crystal  symmetry  method  magnetization M [μB/atom]
orthorhombic Ra<sub>2</sub>Bi<sub>2</sub>O<sub>7</sub>  Imma, no. 74  r²SCAN+rVV10  0.00